DFT results

| crystal | symmetry | theory | max ν_NQR(²⁰⁹Bi) [MHz] |
|---|---|---|---|
| BaAuBi | P6_3/mmc | r2SCAN+rVV10 | 107.6 |